DFT results

Within r2SCAN + spin-orbit coupling, Hf3Cu4Ge2 [P-62m] (r2SCAN structure) is found to have a specific Sharvin conductance, (0001) plane of 0.222 ×10¹⁵ S/m², a specific Sharvin conductance, (10$\bar{1}$0) plane of 0.248 ×10¹⁵ S/m², a specific Sharvin conductance, (11$\bar{2}$0) plane of 0.244 ×10¹⁵ S/m² and a specific Sharvin conductance, (10$\bar{1}$1) plane of 0.252 ×10¹⁵ S/m².
the gas-phase dissociative ionization e⁻ + OF → O⁺ + F + 2 e⁻ was studied in ωB97M-V//ωB97X-D3(BJ) (remark: not checked against measurements; unsure, as CCSD(T) disagrees), where its thermochemical threshold at 0 K equals 16.07 eV.
Within LAK on r2SCAN geometries, an O atom (bonded to 3 In; 3.50 Å from the defect) at an O vacancy (charge 0; the missing O was bonded to 3 In and 1 Zn; nearest metals In at 1.8 Å, Zn at 2.4 Å, In at 2.6 Å, In at 2.7 Å and In at 3.0 Å) in a-In-Zn-O (cation ratio In:Zn = 5:1) (remark: such values missed their lab check; a learned potential made the glass; it may ionize in a larger cell) is found to have a ¹⁷O QCC (C_Q) of 3.68 MHz.
an interstitial O2 molecule in amorphous In-Ga-Zn oxide (In:Ga:Zn = 5:1:6) (Fermi level at the conduction band minimum, against O2 gas) was studied in HISS (remark: a learned potential made the glass; not checked against measurements, and a related check on crystals missed; without dispersion), where its standard deviation among sites neighboring voids of the formation energy of the defect with charge 0 equals 0.24 eV, its standard deviation among sites neighboring voids of the formation energy of the defect with charge -1 equals 0.25 eV and its standard deviation among sites neighboring voids of the formation energy of the defect with charge -2 equals 0.34 eV.
Within r2SCAN+rVV10 on r2SCAN geometries, cleavage through a sheet of Ge on Si sites in the (100) plane of Si [Fd-3m] (1.69 Ge per nm² or 1 per 4 primitive cells of the plane, neutral cell, cut between atomic planes 1.36 Å apart) (remark: not checked against measurements) is found to have a change in the work of rigid separation from the pure host value, per germanium atom of -0.57 eV, a critical stress σ$_c$ for rigid cleavage, estimated at the r²SCAN peak-stress opening of 32.9 GPa and a peak traction change Δσ$_{max}$/σ$_{max}$,0 relative to the pure crystal (estimated at the r²SCAN peak opening) of -2.9 %.
Within PBEsol ΔSCF on r2SCAN+rVV10 geometries, a Cl atom (bonded to 3 Co of the surface) of reacted HCl (split into Cl (on Co) and H (on Co)) on bare Co(0001) surface (adsorbed at an areal density of 1.19/nm²) (remark: other products may be lower) is found to have a Cl 2p3/2 BE (vs. E$_F$, one-point calibration to experiment) of 198.74 eV.
An O atom (bonded to 2 In and 2 Ga; 2.75 Å from the defect) at an O vacancy holding one H (charge -1; as H on metal; the missing O was bonded to 1 In and 2 Ga; nearest metals Ga at 1.6 Å, In at 2.1 Å, Ga at 2.5 Å, Zn at 3.4 Å and In at 3.5 Å) in amorphous InGaZnO4 of low density (5.53 g/cm³) was studied in LAK on r2SCAN geometries (remark: such values missed their lab check; a learned potential made the glass; metals trap two of the electrons, and in HSE06 such forms are almost never as stable as charge +1; includes a lasting rearrangement of the glass), where its ¹⁷O QCC (C_Q) equals 2.08 MHz.
the MnP-type NiSi(010) / O (3.5 atoms/nm²) / MnP-type NiSi(010) stack (stack order bottom → top, close-packed rows ∥) was studied in r2SCAN (remark: an idealized interface; a lower structure may exist), where its mean net Bader charge on interlayer O equals -1.71 e, its minimum O-Si distance equals 1.65 Å and its minimum O-Ni distance equals 2.88 Å.
Within HSE06 ΔSCF, a Si atom (bonded to 3 Si at 2.27 to 2.38 Å and 1 Ge at 2.62 Å; 1.1 Å from the defect's centre; 2.5 Å into the Si0.75Ge0.25 from the interface) at a regular Si-Si bond (charge 0; 1.4 Å into the Si0.75Ge0.25 from the interface) in a stack of SiO$_2$ on Si$_{0.75}$Ge$_{0.25}$(001) biaxially strained to the Si lattice constant (remark: atoms' shifts narrowly missed their lab check; one small model of the interface; the alloy is an ordered stand-in; atoms move off their sites; the frozen core made Si's shifts 12% too large in test molecules) is found to have a Si 2p binding energy minus its average over interior sites of the Si$_{0.75}$Ge$_{0.25}$ without the defect of -0.15 eV.
(cyclopentadienyl)trimethoxohafnium adsorbed on a full inhibitor layer of butanethiol (bound by BuSH → C4H9S* + ½ H2; 5.7 per nm²) on pristine Ru(0001) (supercell area of 1.57 nm²) was studied in transition-state theory on optB88-vdW//r2SCAN+rVV10 (remark: not checked against measurements; with estimated vibrations), where its common logarithm of k$_{des}$ in s⁻¹ for the molecularly adsorbed species leaving intact at 150 °C equals 11.2 and its common logarithm of k$_{des}$ in s⁻¹ for the molecularly adsorbed species leaving intact at 250 °C equals 12.6.
Within optB88-vdW//rev-vdW-DF2, the reaction Ti(N(CH3)2)2(NH3)(Cp)* → Ti(N(CH3)2)2(Cp)* + NH3* on N/Ti-terminated TiN(100) (remark: this method puts whole depositions too far uphill) is found to have a surface reaction energy ΔE, each adsorbate in its own cell of -1.15 eV.
Within PBE0-D3(BJ), gaseous AsFCl2 is found to have a total dipole moment of 1.88 D, a HOMO energy, E$_{HOMO}$ of -8.95 eV, a calculated ΔE$_{HOMO}$-LUMO of 7.18 eV, a vibrational zero-point energy of 12.6 kJ/mol, a S° at T = 298 K of 324 J/(mol K) and an ω of the strongest IR band (harmonic) of 401 1/cm.
Within PBEsol ΔSCF on r2SCAN+rVV10 geometries, an O atom (bonded to H and S; donating an H bond to O) of intact adsorbed MeSO3H on dehydrated amorphous SiO$_2$ with strained, exposed Si sites and 1.4 free OH/nm² (adsorbed at an areal density of 0.69/nm²) (remark: not checked against measurements; one small patch, and a learned potential made the glass; the surface is metastable, as it has a lower form; at best metastable, as a reacted form is lower) is found to have a core-level O 1s binding-energy shift (relative to O bonded to H and S in gaseous MeSO3H) of 0.02 eV.
Within LAK ΔSCF on r2SCAN geometries, an O atom (of a hydroxyl; neighbours In at 2.25 Å (which has 6 O), In at 2.33 Å (5 O), In at 2.42 Å (6 O); H at 0.988 Å; 0.99 Å from the defect) at interstitial H (charge -1; as a hydroxyl; nearest metals Zn at 2.6 Å, In at 2.8 Å, In at 2.9 Å, In at 3.1 Å and In at 3.1 Å) in amorphous InGaZnO_x (In/Ga/Zn molar ratio 5/1/3) (remark: a learned potential made the glass; metals trap two of the electrons, and in HSE06 such forms are almost never as stable as charge +1; includes a lasting rearrangement of the glass; without the cell's charged background, about 0.2 eV higher per unit of positive charge) is found to have an E$_B$(O 1s) − ⟨E$_B$(O 1s, defect-free film)⟩ of 0.58 eV.
Within ωB97M-V//PBE0-D3(BJ), the gas-phase reaction SiF3(NC4H8) → SiF3 + NC4H8 (NC4H8: pyrrolidino) (remark: not checked against measurements) is found to have a DH_298 (bond dissociation enthalpy) of 440.9 kJ/mol, a reaction Gibbs free energy at 298 K and 1 bar of 389 kJ/mol, a reaction Gibbs free energy at 500 K and 1 bar of 351 kJ/mol and a reaction Gibbs free energy at 700 K and 1 bar of 313 kJ/mol.
Within B3LYP-D4/C-PCM, the second intermediate in the aqueous cleavage of the Ge-O bond of GeF3-OSiH3 (a cluster model of SiGe's oxide) by HF with H3O⁺ (3 further explicit waters, etchant at 1 mol/L, its parts already together, associative path; at this point: adduct) is found to have a r(Ge–O_leaving) of 1.847 Å.
A gold interstitial defect in 4H-CSi was studied in r2SCAN with HSE06 band edges (remark: a lower state may be missing; spin-orbit coupling matters here, and is left out; less sure for a partly filled d or f shell; a charge may not be stable; the host's gap may be too narrow), where its (1+/0) CTL above the VBM equals 2.35 eV, its (1+/0) CTL below the CBM equals 0.79 eV, its (0/1-) CTL above the VBM equals 2.36 eV and its (0/1-) CTL below the CBM equals 0.78 eV.
Within PBE0-D3(BJ)//ωB97X-D3(BJ), the gas-phase dissociative electron attachment e⁻ + TaCl5(SMe2) → TaCl5⁻ + Me2S (remark: not checked against measurements) is found to have a thermochemical threshold at 0 K of -1.52 eV.
Within PBEsol, half-Heusler InLiSn [F$\bar{4}$3m] (r²SCAN geometry) is found to have a ρλ at constant λ of 81.9 ×10⁻¹⁶ Ω m².
Within HSE06 on r2SCAN+rVV10 geometries, a stack of MoSe2, WSe2 and WSe2 (bottom to top) in AbA BaB CbC stacking (sites lettered from the bottom, anions in capitals, strained to a common lattice) (remark: not checked against measurements) is found to have a calculated band gap of 1.6 eV.
A Zn atom (with a share of the trapped electrons; neighbours O at 2.01, 2.14 and 2.16 Å; nearest metal In at 2.66 Å; 2.72 Å from the defect) at interstitial H (charge -1; as a hydroxyl; nearest metals Zn at 2.5 Å, In at 2.6 Å, Ga at 2.6 Å, Zn at 2.6 Å and Zn at 2.7 Å) in amorphous InGaZnO_x (In/Ga/Zn molar ratio 2/1/2) was studied in HSE06 on r2SCAN geometries (remark: such values missed their lab check; a learned potential made the glass; it may ionize in a larger cell; metals trap two of the electrons, and in HSE06 such forms are almost never as stable as charge +1), where its QCC C_Q for Zn-67 equals -12.2 MHz and its EFG asymmetry parameter η equals 0.52.
Within r2SCAN+rVV10, Hf$_{0.5}$Zr$_{0.5}$O$_2$ in the centrosymmetric, antipolar orthorhombic Pbca structure (epitaxially strained to the (001) plane of the polar phase at -3% biaxial strain, in its own lowest-energy orientation, single Hf$_{16}$Zr$_{16}$O$_{64}$ SQS) is found to have a volume per cation of 32.88 Å³ and a mean biaxial stress (tension positive) of -3.5 GPa.
A surface Hf atom (bonded to 5 O, and to S of the adsorbate; 0.8 Å below the adsorbate-free surface's top heavy atom) beside intact adsorbed EtSH on clean m-HfO$_2$(001) (adsorbed at an areal density of 0.95/nm²) was studied in r2SCAN ΔSCF on r2SCAN+rVV10 geometries (remark: its lab check passed, but had no case like this; the surface is metastable, as it has a lower form; its calibration, in a metal, may not carry over; at best metastable, as a reacted form is lower; less sure for a transition metal in a compound), where its Hf 4f7/2 XPS binding energy referred to the vacuum level of the surface before adsorption and calibrated to a single measured peak equals 22.05 eV.
An O atom (bonded to 1 In, 1 Ga and 1 Zn at 1.88 to 2.06 Å) in amorphous InGaZnO_x (In/Ga/Zn molar ratio 1/1/2) (quenched, defect-free, sample ID 5) was studied in LAK on r2SCAN geometries (remark: such values missed their lab check; a learned potential made the glass), where its ¹⁷O QCC (C_Q) equals 4.99 MHz.
A Cl atom (in Cl4Ta; bonded to Ta, and to Ti of the surface; Cl-Ta 2.53 Å, Cl-surface Ti 2.90 Å) of reacted TaCl5 (split into Cl4Ta (on Si and Ti) and Cl (on Ti)) on bare C54-TiSi2(001) (coverage 0.64 per nm²) was studied in RPBE ΔSCF on r2SCAN+rVV10 geometries (remark: not checked against measurements; the thin slab distorts; the surface is metastable, as it has a lower form; other products may be lower), where its core-level shift (CLS) of Cl 2p3/2, after addition of the surface's pre-adsorption work function, with respect to the mean over the distinct Cl atoms bound to Ta in the free TaCl$_5$ molecule equals -3.37 eV.
Within r2SCAN+rVV10, cation-codoped polar orthorhombic ZrO$_2$ containing Y (12.5% of cation sites) and Nb (12.5% of cation sites) (no applied stress, Zr$_{24}$Y$_4$Nb$_4$O$_{64}$ quasirandom supercell (one configuration), homogeneous reversal via polar-spacer layer interchange) (remark: this method missed its lab check; real films switch at far lower fields) is found to have a homogeneous-switching coercive field from the path's steepest slope, forward of 6.2 MV/cm and a backward intrinsic coercive field (maximum-slope estimate from the switching path) of 8.2 MV/cm.
CH$_3$CCHC(CH$_3$)O(ads) → CH$_3$CCHCCH$_3$(ads) + O(ads) on CoSi(100) with mixed Co/Si termination was studied in rev-vdW-DF2 (remark: not checked against measurements), where its surface reaction energy ΔE, each adsorbate in its own cell equals -0.05 eV.
Within ωB97X-D3(BJ), gaseous Mo(PF3)3⁻ (doublet, anion of: tris(trifluorophosphine)molybdenum) is found to have a distance from central Mo to ligand P of 2.179 Å, a smallest angle between two Mo–P bonds at the same Mo atom of 85 degrees and a max. bond angle P-Mo-P of 92 degrees.
Rhodium on the lanthanum site in hexagonal La$_2$O$_3$ (each chemical potential set to the energy per atom of the pure element) was studied in HSE06 (remark: a hybrid suits this metal reservoir poorly; not checked against measurements), where its energy of formation for net charge -2 with the electron chemical potential at the VBM equals 13.23 eV and its energy of formation for net charge -4 with the electron chemical potential at the VBM equals 21.54 eV.
Within r2SCAN, the exchange of a host Zr atom with a neighboring Zr vacancy in Al$_3$Zr$_4$ [P6/mmm] (Zr(2e) → equivalent Zr(2e), d = 2.58 Å, jump vector (0, 0, 0.48) in units of a, b, c) (remark: not checked against measurements; not relaxed in its magnetic state) is found to have a migration barrier of 0.19 eV.
MoO2Cl2 adsorbed on a full inhibitor layer of 3-hexyne (bound by hexyne → C6H9* + ½ H2; 3.3 per nm²) on bare Mo(110) (1.54 nm² cell, gas at 10 Pa) was studied in transition-state theory on r2SCAN+rVV10 (remark: not checked against measurements; the adsorbed precursor is ionized, so this holds only at about one per cell; with estimated vibrations), where its log10(equilibrium coverage) of the molecularly adsorbed species at 400 °C, as a fraction of sites and with reactions neglected equals -8.3.
An O atom (bonded to 2 In, 1 Ga and 1 Zn; 3.95 Å from the defect) at interstitial H (charge -1; as H on metal; nearest metals Zn at 1.7 Å, In at 1.8 Å, Zn at 2.6 Å, Ga at 3.2 Å and Zn at 3.2 Å) in amorphous InGaZnO_x (In/Ga/Zn molar ratio 1/1/4) was studied in r2SCAN (remark: not checked against measurements; a learned potential made the glass; usually not the lowest form at this charge; without the cell's charged background, about 0.2 eV higher per unit of positive charge; with the core hole its sign may differ), where its initial-state O 1s core-level shift (CLS) from the mean O binding energy in the defect-free film equals 0.32 eV and its initial-state contribution to the O 1s binding energy shift, referenced to the same atom with no defect present equals 0.10 eV.